Simulation summary

Sr₂PtH₄ (I4/mmm) by HSE06 -> enthalpy of formation -0.7 eV per atom
Pt₃Ni₂Cd (P4/mmm) by PET-OMat-S (machine-learned potential) -> enthalpy of formation -0.1 eV per atom
VSi (Pnma) by r2SCAN -> lowest zone-centre optic mode frequency (negative when imaginary) 194.2 cm-1
AgGaTe2 (I-42d), +3.6% shear strain between [100] and [001] by PBEsol -> elastic strain energy 2.966 meV/atom, shearing stress (τ) 0.884 GPa
NaRhTe₂ (P3̄m1) by optB86b-vdW -> volume per atom 25 Å³ per atom
Gd₂N (R3̄m) by PBEsol (remark: without LO-TO splitting) -> highest phonon wavenumber at q = 0 (without LO–TO splitting) 383 cm-1
Ga3Al2Bi3Sb2 (C2) by PET-OMat-S (machine-learned potential) -> G_VRH 23.97 GPa, Hill Young's modulus EH 59.84 GPa, highest phonon frequency at q = 0 for the cell used in the calculation 280.9 cm-1, ΔH_mix relative to Ga₃Al₂Sb₅ (C2) and Ga₃Al₂Bi₅ (C2) 6.790 meV/atom, Poisson's ratio νH in the Hill approximation 0.248, longitudinal sound velocity vl (polycrystalline) 3.498 km s⁻¹
hexagonal GeO₂, +1.6% strain along [11̄00], no Poisson relaxation by LDA -> calculated min. direct gap 3.460 eV; vs expt.: unstrained GeO2 (hexagonal, quartz type, P3121): band gap 6.6 eV
Sn2Si (Imma) by LAK (remark: doubtful: it includes the strain energy of another functional's geometry) -> enthalpy of formation 0.2 eV per atom
GaAl2P2Sb (Imm2) by r2SCAN -> volume per atom 23 Å³ per atom
HfTi2Mo (Immm) by HSE06 -> calculated E_gap 0.0 eV
B4P2AsSb (P-4m2) by PBEsol (remark: without LO-TO splitting) -> highest phonon wavenumber at q = 0 (without LO–TO splitting) 744 cm-1